## Li4Sn2SO5 in Cm
DFT-LDA results
remark: doubtful: it includes the strain energy of another functional's geometry
enthalpy of mixing ΔH_mix from the Cmc21 end members Li2SnO3 and Li2SnS3: 38.27 meV per atom